| Crystal | Space group | Theory | Remark | Compression modulus [GPa] | lab value |
|---|---|---|---|---|---|
| Sr3Zn6Sb5As | P31m | PET-OMAD-S (machine-learned potential) | - | 48 | - |
| YSc5N6 | P-3m1 | PET-MAD-S 1.6 (machine-learned potential) | - | 184 | - |
| N<sub>2</sub>NbTa | Pmm2 | MACE-MPA-0 (machine-learned potential) | - | 410 | - |
| Sn2Ge3 | Cm | GFN1-xTB (tight binding) | - | 64 | - |
| OSZn<sub>2</sub> | P-4m2 | PET-OMAD-S+D3(BJ) (machine-learned potential) | - | 107 | - |
| Hg<sub>3</sub>SeTe<sub>4</sub>Zn<sub>2</sub> | Cm | DFT-PBE | - | 39 | - |
| In2GaAlO6 | R3 | DFT-PBEsol | - | 179 | - |
| CoCu | P-3m1 | DFT-PBEsol | - | 194 | - |
| GeO<sub>8</sub>SiSn<sub>2</sub> | Pmmm | SevenNet-0+D3(BJ) (machine-learned potential) | - | 215 | - |
| MoO<sub>9</sub>W<sub>2</sub> | Cmmm | DFT-r2SCAN | - | 188 | - |
| Co<sub>2</sub>O<sub>6</sub>SnTi | R3 | rigid-ion Morse (force field) | - | 148 | - |
| Cs<sub>3</sub>H<sub>4</sub>Rb | Pm-3m | optB88-vdW | - | 11 | - |
| MoNbO<sub>6</sub>V<sub>2</sub> | R3 | PET-OMat-S (machine-learned potential) | doubtful: it relaxed to a cell whose proportions differ from the given one's by over 8% | 156 | - |
| Ba2TiNbO6 | P4/mmm | DFT-PBEsol | - | 180 | - |
| MnPtSb | P4<sub>2</sub>/mmc | SevenNet-l3i5 (machine-learned potential) | - | 129 | - |
| PZT 50/50 (Pb<sub>2</sub>ZrTiO<sub>6</sub>) | Pmm2 | MACE-MPA-0 (machine-learned potential) | doubtful: the cell is unstable against strain in DFT | 64 | PbZr0.5Ti0.5O3 (alloy): bulk modulus 76 GPa (ceramic, sample possibly porous) |
| La2Ni4SiGe3 | Amm2 | PET-OMat-S (machine-learned potential) | - | 105 | - |
| Ge<sub>2</sub>Si<sub>3</sub>Sn<sub>5</sub> | R3m | MACE-MPA-0 (machine-learned potential) | - | 56 | - |
| GaInSe<sub>3</sub> | R3m | PBE+D3(BJ) | - | 36 | - |
| TiSi3C4 | P3m1 | DFT-PBEsol | - | 204 | - |
| GeHfN<sub>4</sub>Sn<sub>2</sub> | Cm | DFT-PBEsol | - | 95 | - |
| Cr<sub>7</sub>W<sub>6</sub> | R-3m | DFT-PBE | - | 283 | - |
| scandium aluminate (ScAlO<sub>3</sub>) | R32 | SevenNet-l3i5 (machine-learned potential) | - | 196 | ScAlO3 (orthorhombic perovskite, Pnma): bulk modulus 232 GPa (298 K) |
| Al<sub>6</sub>Co<sub>2</sub>Cu<sub>3</sub>Rh | Cmmm | PET-OMat-S (machine-learned potential) | - | 146 | - |
| WMoS4 | P-6m2 | r2SCAN+D3(BJ) | - | 61 | - |
| CdHg<sub>4</sub>S<sub>5</sub> | I-4m2 | DFT-PBE | - | 51 | - |
| N<sub>3</sub>VW<sub>2</sub> | Amm2 | DFT-PBE | - | 355 | - |
| AgAu<sub>3</sub>Cd<sub>4</sub>Sb<sub>4</sub> | P-43m | PET-OMAD-S (machine-learned potential) | - | 76 | - |
| AlAsGa<sub>2</sub>P<sub>2</sub> | P3m1 | SevenNet-0 (machine-learned potential) | - | 74 | - |
| AgAl<sub>2</sub>LiPd<sub>4</sub> | R-3m | MACE-MPA-0 (machine-learned potential) | - | 122 | - |
| Cl<sub>3</sub>F<sub>5</sub>I<sub>3</sub>Sb | P1 | SevenNet-0+D3(BJ) (machine-learned potential) | - | 10 | - |
| CdMgO<sub>4</sub>Zn<sub>2</sub> | Cm | DFT-PBE | - | 113 | - |